Simulation summary

[r²SCAN ΔSCF on r²SCAN+rVV10 geometries] adsorbate-free Ru (0001) facet, C atom (in C2H5Zn; bonded to 2 H, C and Zn) of the adsorbed product of the step ZnEt2 → ZnEt* + Et*, adsorption density 0.99 nm⁻² (remark: not checked against measurements; the product may have lower forms): initial-state part of the C 1s shift (relative to C bonded to 2 H, C and Zn in gaseous ZnEt2, after adding the adsorbate-free surface's work function) = 0.67 eV
[r²SCAN ΔSCF on r²SCAN+rVV10 geometries] TiN(111), with a full layer of O in the places of the next N, and H on one O in three, C atom (in C6H19N2Si, which has no bond to the surface; bonded to 3 H and N; C-N 1.49 Å; one of 3 alike) of reacted SiMe2(NMe2)2 (turned into C6H19N2Si (with H from the slab, with no bond to the surface)), coverage 1.08 per nm² (remark: not checked against measurements; an idealized termination; other products may be lower): initial-state part of the C 1s shift (relative to C bonded to 3 H and N in gaseous SiMe2(NMe2)2, after adding the adsorbate-free surface's work function) = 1.56 eV